DFT results

[rev-vdW-DF2] ZrSe2 [#225]: lowest optical phonon frequency at Γ (imaginary shown as negative) = 119.6 1/cm
[PET-MAD-S 1.6 (machine-learned potential)] L12 LaPd3 [Pm-3m], -2% biaxial strain in the (001) plane: lowest optical phonon frequency at Γ (imaginary shown as negative) = 91.49 1/cm